DFT results

[r2SCAN+U] kagome-staircase nickel orthovanadate: rms displacement u_rms of O along [100] at T = 298 K = 0.077 angstrom, u_rms(O) along b at 298 K = 0.078 angstrom, u_rms,∥c(O, 298 K) = 0.078 angstrom
[r2SCAN+U] MgCrV(PO4)2F2 (P-1): rms displacement u_rms of O along [100] at T = 298 K = 0.086 angstrom, u_rms(O) along b at 298 K = 0.084 angstrom, u_rms,∥c(O, 298 K) = 0.099 angstrom, rms displacement u_rms of F along [100] at T = 298 K = 0.097 angstrom, u_rms(F) along b at 298 K = 0.085 angstrom, u_rms,∥c(F, 298 K) = 0.087 angstrom
[r2SCAN] monoclinic Sr₃P₃N₇ (P2/c): rms displacement u_rms of Sr along [100] at T = 298 K = 0.075 angstrom, u_rms(Sr) along b at 298 K = 0.089 angstrom, u_rms,∥c(Sr, 298 K) = 0.085 angstrom, rms displacement u_rms of P along [100] at T = 298 K = 0.059 angstrom, u_rms(P) along b at 298 K = 0.061 angstrom, u_rms,∥c(P, 298 K) = 0.059 angstrom
[r2SCAN+U] trigonal Hf₂MnBa₃O₉ (P-3m1): u_rms,∥c(Ba, 298 K) = 0.071 angstrom, u_rms,⊥c(Ba, 298 K) = 0.070 angstrom, u_rms,∥c(Mn, 298 K) = 0.052 angstrom, u_rms,⊥c(Mn, 298 K) = 0.051 angstrom, u_rms,∥c(Hf, 298 K) = 0.051 angstrom, u_rms,⊥c(Hf, 298 K) = 0.052 angstrom
[r2SCAN] hexagonal strontium zinc oxysulfide (P6₃mc): u_rms,∥c(Sr, 298 K) = 0.115 angstrom, u_rms,⊥c(Sr, 298 K) = 0.086 angstrom, u_rms,∥c(Zn, 298 K) = 0.091 angstrom, u_rms,⊥c(Zn, 298 K) = 0.109 angstrom, u_rms,∥c(O, 298 K) = 0.092 angstrom, u_rms,⊥c(O, 298 K) = 0.099 angstrom
[r2SCAN+rVV10] monoclinic Ca₃AsP (P2₁/c): rms displacement u_rms of Ca along [100] at T = 298 K = 0.098 angstrom, u_rms(Ca) along b at 298 K = 0.108 angstrom, u_rms,∥c(Ca, 298 K) = 0.110 angstrom, rms displacement u_rms of As along [100] at T = 298 K = 0.090 angstrom, u_rms(As) along b at 298 K = 0.104 angstrom, u_rms,∥c(As, 298 K) = 0.100 angstrom
[r2SCAN+U] rhombohedral CoYSr₃O₆ (R-3c): u_rms,∥c(O, 298 K) = 0.071 angstrom, u_rms,⊥c(O, 298 K) = 0.079 angstrom
[r2SCAN] CaB2O4 (Pbcn): rms displacement u_rms of O along [100] at T = 298 K = 0.081 angstrom, u_rms(O) along b at 298 K = 0.083 angstrom, u_rms,∥c(O, 298 K) = 0.135 angstrom
[r2SCAN+U] Zn2CoTeO6 (C2/c): rms displacement u_rms of Te along [100] at T = 298 K = 0.063 angstrom, u_rms(Te) along b at 298 K = 0.057 angstrom, u_rms,∥c(Te, 298 K) = 0.055 angstrom, rms displacement u_rms of O along [100] at T = 298 K = 0.087 angstrom, u_rms(O) along b at 298 K = 0.080 angstrom, u_rms,∥c(O, 298 K) = 0.076 angstrom
[r2SCAN] orthorhombic InLa₃O₆ (Cmc2₁): rms displacement u_rms of La along [100] at T = 298 K = 0.073 angstrom, u_rms(La) along b at 298 K = 0.075 angstrom, u_rms,∥c(La, 298 K) = 0.071 angstrom, rms displacement u_rms of In along [100] at T = 298 K = 0.092 angstrom, u_rms(In) along b at 298 K = 0.083 angstrom, u_rms,∥c(In, 298 K) = 0.066 angstrom
[r2SCAN] Mg2V2O7 (C2/c): rms displacement u_rms of Mg along [100] at T = 298 K = 0.101 angstrom, u_rms(Mg) along b at 298 K = 0.080 angstrom, u_rms,∥c(Mg, 298 K) = 0.083 angstrom, rms displacement u_rms of V along [100] at T = 298 K = 0.091 angstrom, u_rms(V) along b at 298 K = 0.090 angstrom, u_rms,∥c(V, 298 K) = 0.073 angstrom
[r2SCAN] monoclinic MnCo₂Se₄ (C2/m): rms displacement u_rms of Se along [100] at T = 298 K = 0.087 angstrom, u_rms(Se) along b at 298 K = 0.080 angstrom, u_rms,∥c(Se, 298 K) = 0.080 angstrom
[r2SCAN+U+rVV10] monoclinic manganese tetrafluoride (P2₁/c): rms displacement u_rms of Mn along [100] at T = 298 K = 0.113 angstrom, u_rms(Mn) along b at 298 K = 0.096 angstrom, u_rms,∥c(Mn, 298 K) = 0.085 angstrom, rms displacement u_rms of F along [100] at T = 298 K = 0.139 angstrom, u_rms(F) along b at 298 K = 0.126 angstrom, u_rms,∥c(F, 298 K) = 0.118 angstrom
[r2SCAN] orthorhombic GaZnON (Pmc2₁): rms displacement u_rms of O along [100] at T = 298 K = 0.076 angstrom, u_rms(O) along b at 298 K = 0.070 angstrom, u_rms,∥c(O, 298 K) = 0.070 angstrom, rms displacement u_rms of N along [100] at T = 298 K = 0.066 angstrom, u_rms(N) along b at 298 K = 0.072 angstrom, u_rms,∥c(N, 298 K) = 0.074 angstrom
[r2SCAN] SrZn2O3 (Immm): rms displacement u_rms of Sr along [100] at T = 298 K = 0.079 angstrom, u_rms(Sr) along b at 298 K = 0.102 angstrom, u_rms,∥c(Sr, 298 K) = 0.082 angstrom, rms displacement u_rms of Zn along [100] at T = 298 K = 0.081 angstrom, u_rms(Zn) along b at 298 K = 0.077 angstrom, u_rms,∥c(Zn, 298 K) = 0.069 angstrom
[r2SCAN] LaCuOSe (P4/nmm): u_rms,∥c(Se, 298 K) = 0.104 angstrom, u_rms,⊥c(Se, 298 K) = 0.101 angstrom
[r2SCAN+U] triclinic CrIn₂ZnO₆ (P1): rms displacement u_rms of Zn along [100] at T = 298 K = 0.076 angstrom, u_rms(Zn) along b at 298 K = 0.074 angstrom, u_rms,∥c(Zn, 298 K) = 0.091 angstrom, rms displacement u_rms of In along [100] at T = 298 K = 0.064 angstrom, u_rms(In) along b at 298 K = 0.064 angstrom, u_rms,∥c(In, 298 K) = 0.069 angstrom
[r2SCAN] orthorhombic AlInO₃ (Pnma): rms displacement u_rms of In along [100] at T = 298 K = 0.057 angstrom, u_rms(In) along b at 298 K = 0.070 angstrom, u_rms,∥c(In, 298 K) = 0.059 angstrom, rms displacement u_rms of Al along [100] at T = 298 K = 0.057 angstrom, u_rms(Al) along b at 298 K = 0.059 angstrom, u_rms,∥c(Al, 298 K) = 0.057 angstrom
[r2SCAN] orthorhombic CoErC₂ (Amm2): rms displacement u_rms of Er along [100] at T = 298 K = 0.062 angstrom, u_rms(Er) along b at 298 K = 0.064 angstrom, u_rms,∥c(Er, 298 K) = 0.064 angstrom, rms displacement u_rms of Co along [100] at T = 298 K = 0.074 angstrom, u_rms(Co) along b at 298 K = 0.053 angstrom, u_rms,∥c(Co, 298 K) = 0.056 angstrom
[r2SCAN] monoclinic SrMg₃P₄O₁₄ (P2₁/c): rms displacement u_rms of Sr along [100] at T = 298 K = 0.078 angstrom, u_rms(Sr) along b at 298 K = 0.097 angstrom, u_rms,∥c(Sr, 298 K) = 0.083 angstrom, rms displacement u_rms of Mg along [100] at T = 298 K = 0.076 angstrom, u_rms(Mg) along b at 298 K = 0.077 angstrom, u_rms,∥c(Mg, 298 K) = 0.076 angstrom
[r2SCAN] orthorhombic Zn₃Cs₂O₄ (Ibam): rms displacement u_rms of Cs along [100] at T = 298 K = 0.141 angstrom, u_rms(Cs) along b at 298 K = 0.137 angstrom, u_rms,∥c(Cs, 298 K) = 0.136 angstrom, rms displacement u_rms of Zn along [100] at T = 298 K = 0.090 angstrom, u_rms(Zn) along b at 298 K = 0.099 angstrom, u_rms,∥c(Zn, 298 K) = 0.109 angstrom
[r2SCAN] Zn3Al2SeS5 (R3): u_rms,∥c(S, 298 K) = 0.093 angstrom, u_rms,⊥c(S, 298 K) = 0.100 angstrom
[r2SCAN] orthorhombic SnCrAuSe₃ (Cmcm): rms displacement u_rms of Au along [100] at T = 298 K = 0.154 angstrom, u_rms(Au) along b at 298 K = 0.127 angstrom, u_rms,∥c(Au, 298 K) = 0.092 angstrom, rms displacement u_rms of Cr along [100] at T = 298 K = 0.091 angstrom, u_rms(Cr) along b at 298 K = 0.111 angstrom, u_rms,∥c(Cr, 298 K) = 0.093 angstrom
[r2SCAN+rVV10] orthorhombic BeBa₂P₂ (Ibam): rms displacement u_rms of Ba along [100] at T = 298 K = 0.112 angstrom, u_rms(Ba) along b at 298 K = 0.107 angstrom, u_rms,∥c(Ba, 298 K) = 0.105 angstrom, rms displacement u_rms of Be along [100] at T = 298 K = 0.107 angstrom, u_rms(Be) along b at 298 K = 0.114 angstrom, u_rms,∥c(Be, 298 K) = 0.109 angstrom